First-principles data

crystal & symmetry & theory & cell volume per atom [Å3/atom] \\
\hline
Ca2NiO4 & Fd-3m & PBEsol & 13 \\